Simulation summary

Compound, Symmetry, System, Theory, Remark, Substitution energy [eV]
Li2TaNbO6, Amm2, "W substituting for Ta, 1 in 4", PBE, -, 3.18
FeB-type hafnium monosilicide, "Pnma, #62", "Ta on the Hf site (TaHf), 1/16 substitution", PET-OMat-S (machine-learned potential), -, 0.77
ilmenite-type manganese metastannate, "R-3, #148", "Cr on the Sn site (CrSn), 1/8 substitution", r2SCAN+rVV10, -, -0.94
C54-titanium disilicide, -, "As on the Si site (AsSi), +2.4% (001) epitaxial strain, dopant fraction 1/24", LDA, doubtful: it includes the strain energy of another functional's geometry, -0.32
PdGa5, I4/mcm, "Pb substituting for Ga (2-fold site), 1 in 20", PBE, doubtful: it includes the strain energy of another functional's geometry, 1.20
GeSi3, "R3, #146", "Ga on the Ge site (GaGe) (site 2 of 3), 1/6 substitution", PET-OMAD-S (machine-learned potential), -, 0.36
Al4TeSe2S, P3m1, "I substituting for Se (site 2 of 2), 1 in 8", r2SCAN+D3(BJ), doubtful: it includes the strain energy of another functional's geometry, 1.38
ZrTiCu2, Cm, "Li substituting for Cu (site 1 of 3), 1 in 12", PET-OMat-S (machine-learned potential), doubtful: it relaxed to a cell whose proportions differ from the given one's by over 8%, 0.86
ZrNi4Zn, "F-43m, #216", "Ti on the Zr site (TiZr), 1/4 substitution", MACE-MPA-0 (machine-learned potential), -, 0.66
Rh3Al, "P6_3/mmc, #194", "Ga on the Al site (GaAl), 1/6 substitution", PBEsol, -, 0.60
Zr2InC MAX phase, "P6_3/mmc, #194", "Sn on the In site (SnIn), 1/8 substitution", r2SCAN, -, -0.42
TiSnSe4, "P3m1, #156", "Ga on the Ti site (GaTi), 1/4 substitution", PBE, doubtful: it includes the strain energy of another functional's geometry, 2.63
Hf2S, P63/mmc, "N substituting for S, 1 in 8", SevenNet-l3i5 (machine-learned potential), -, 1.31
rutile-type silicon(IV) oxide, -, "Nb on the Si site (NbSi), 1/8 substitution", PBE, doubtful: it includes the strain energy of another functional's geometry, 2.30
Sc2AlN3, "Immm, #71", "Ti on the Sc site (TiSc), 1/10 substitution", PET-OMAD-S (machine-learned potential), -, 0.29
zinc-blende gallium monoarsenide, -, "Si on the Ga site (SiGa), 1/16 substitution", PET-OMat-S+D3(BJ) (machine-learned potential), -, 0.87
tetragonal tungsten silicide, -, "Mo on the W site (MoW), -1.2% (001) epitaxial strain, dopant fraction 1/9", MACE-MPA-0 (machine-learned potential), -, -0.43
Mo4S4SeTe3, "P3m1, #156", "Sb on the Te site (SbTe) (site 3 of 3), 1/9 substitution", LDA, doubtful: it includes the strain energy of another functional's geometry, 0.58
Ge6SiC, "P3m1, #156", "B on the Ge site (BGe) (site 3 of 6), 1/24 substitution", r2SCAN, -, 0.25
TaMoSSe3, P3m1, "N substituting for S, 1 in 4", PET-MAD-S 1.6 (machine-learned potential), doubtful: it includes the strain energy of another functional's geometry, 1.88
RbLaTiO4, I4mm, "N substituting for O (5-fold site), 1 in 20", PBEsol, -, 5.75
TiTaAl4, Amm2, "Nb substituting for Ta, 1 in 6", PET-MAD-S 1.6 (machine-learned potential), -, -0.32
BiSb3Se3Te3, "Cm, #8", "S on the Te site (STe) (site 3 of 3), 1/9 substitution", PET-OMat-S (machine-learned potential), doubtful: it includes the strain energy of another functional's geometry, -0.02
GaAlN2, "P1, #1", "As on the N site (AsN) (site 3 of 6), 1/12 substitution", PET-OMat-S (machine-learned potential), -, 4.52
AlBN2, Cm, "C substituting for N (site 5 of 6), 1 in 18", MACE-MPA-0 (machine-learned potential), doubtful: it includes the strain energy of another functional's geometry, 3.40
TaMoS2Se2, "P3m1, #156", "As on the S site (AsS) (next to 3 Ta), 1/8 substitution", rev-vdW-DF2, doubtful: it includes the strain energy of another functional's geometry, 2.49
TaSnS2Se2, "Pm, #6", "Cl on the Se site (ClSe) (next to 2 Sn and 1 Ta), 1/8 substitution", r2SCAN+D3(BJ), -, -1.08
AlZr, "P-6m2, #187", "W on the Zr site (WZr), 1/18 substitution", r2SCAN, -, 0.60
TiCoAgAl, "P4mm, #99", "Hf on the Ti site (HfTi), -3.6% (001) epitaxial strain, dopant fraction 1/8", PET-OMat-S (machine-learned potential), -, 0.25
CuCd2GaS4, "I-42m, #121", "Ag on the Cu site (AgCu), 1/5 substitution", PET-MAD-S 1.6 (machine-learned potential), -, 0.18
GeBi2Sb2Te7, "P3m1, #156", "Sn on the Sb site (SnSb) (site 2 of 2), 1/6 substitution", LDA, doubtful: it includes the strain energy of another functional's geometry, -0.11
PbFBr, "P4/nmm, #129", "S on the Br site (SBr), 1/8 substitution", vdW-DF, doubtful: it includes the strain energy of another functional's geometry, 2.40